Computed values

Calculations on a Ga atom (bonded to 4 O; 3.15 Å from the defect) at an O vacancy (charge 0; the missing O was bonded to 3 In; nearest metals In at 1.4 Å, In at 2.1 Å, In at 2.2 Å, Ga at 3.1 Å and Zn at 3.3 Å) in amorphous InGaZnO_x (In/Ga/Zn molar ratio 2/3/1) with r²SCAN (remark: such values missed their lab check; a learned potential made the glass) yield a gallium-71 quadrupolar coupling C_Q of -14.7 MHz and a η (EFG) of 0.56. With r²SCAN, we obtain for a Zn atom (bonded to 4 O; 2.55 Å from the defect) at interstitial H (charge +1; as a hydroxyl; nearest metals Zn at 2.5 Å, Zn at 2.6 Å, Zn at 2.6 Å, Zn at 2.7 Å and Zn at 2.7 Å) in amorphous Ga-Zn-O with Ga:Zn = 1:5 (remark: such values missed their lab check; a learned potential made the glass; includes a lasting rearrangement of the glass) a ⁶⁷Zn quadrupolar coupling constant C_Q of 36.9 MHz and a η (EFG) of 0.50.